Computed values

Ti2CN in R-3m, gap: HSE06, wavelength: 220, period: 114, width: 34, height: 171 by r2SCAN, with independent particles -> film n at 220 nm 2.48, thin-film extinction coefficient (k) at λ = 220 nm 2.17